compound, symmetry, system, theory, remark, surface energy [J/m²]
Pb4SnS2Se3, R-3m, "(11-20) surface, 8.6 Å film", DFT-PBEsol, doubtful: it includes the strain energy of another functional's geometry, 0.36